Computed values

According to MS1, ordered Hf0.5Zr0.25Ti0.25SSe [C2/m] has an average electron effective mass of 0.49 m₀.

At the N12 level, SrPtO3 [Cmcm] shows an average electron effective mass of 1.37 m₀.

According to DFT-PBEsol, AgCuZnSiTeSe3 [P1] has an average electron effective mass of 0.08 m₀.

At the TASK level, Cs2NaIrO6 [Fm-3m] shows an average electron effective mass of 1.47 m₀.

According to DFT-PBEsol, LiAgGeO3 [P212121] has an average electron effective mass of 0.51 m₀.

According to PBEsol+D3, ordered K0.5Rb0.5ClF [Cmcm] has an average electron effective mass of 1.49 m₀.

At the DFT-PBEsol level, Ag2Cu2TiS4 [I-42m] (remark: doubtful) shows an average electron effective mass of 0.87 m₀.

At the DFT-PBEsol level, ordered Be2Zn0.5Cd0.5Se3 [P1] shows an average electron effective mass of 0.38 m₀.